Simulation summary

ZnInSn$_{2}$ (space group P4/mmm, no. 123); DFT (r2SCAN); Re(ε) at 633 nm: -44; optical dielectric constant (imaginary part, 633 nm): 23
Tl$_{2}$AgMnCl$_{5}$ (space group Cmc2$_{1}$, no. 36); r2SCAN+U+rVV10; maximum spin moment within an atomic sphere: 4.51 μB; energy of the most stable non-altermagnetic spin configuration with respect to the most stable altermagnetic one: -0.3 meV per magnetic atom
Sc$_{4}$RhPt$_{5}$ (space group C2/m, no. 12); DFT (r2SCAN); average atomic basin volume of scandium from Bader analysis: 9.6 Å³; average atomic basin volume of rhodium from Bader analysis: 19.2 Å³; average atomic basin volume of platinum from Bader analysis: 21.8 Å³
BaMgO$_{2}$ (space group P4/nmm, no. 129); GW (G0W0@r2SCAN); calculated min. direct gap: 5.19 eV; QP renormalization factor Z$_{VBM}$: 0.76; spectral weight of the quasiparticle peak at the CBM: 0.85; calculated E$_{gap}$ with SO coupling: 5.02 eV; calculated spin-orbit-corrected direct band-gap energy: 5.18 eV